At the HSE06 hybrid DFT level, Fe on Ti's site in rutile TiO2 (space group P42/mnm) (net spin 5 μB at charge -1 and 4 μB at charge -2) (remark: depends on the cell's size; such energies were too low in their lab check) shows a vertical photoionization energy for electron emission from charge state -2 of 1.70 eV.